Crystal, Space group, Theory, Result
hexagonal Zr2NiSbP, "P6_3/mmc, No. 194", MACE-MPA-0 (machine-learned potential), Hill-averaged shear modulus G_H 66.95 GPa; Young's modulus (Voigt–Reuss–Hill average) 172.5 GPa; single-crystal elastic constant C11 229.4 GPa; single-crystal elastic constant C12 94.33 GPa; single-crystal elastic constant C13 102.4 GPa; single-crystal elastic constant C33 172.9 GPa
trigonal ZnSbP, "P3m1, No. 156", DFT-LDA, formation energy from the elements 0.13 eV per atom
trigonal Ni2PdIn2, "P3m1, No. 156", PET-OMat-S (machine-learned potential), single-crystal elastic constant C44 28.91 GPa; Poisson's ratio (Voigt–Reuss–Hill average) 0.366; polycrystalline longitudinal elastic wave velocity v_l 4.072 km/s; aggregate shear-wave velocity V_S 1.871 km/s; θ_D from the mean sound velocity 244.4 K
monoclinic strontium peroxide, "C2/c, No. 15", M06-SX, calculated energy gap 5.57 eV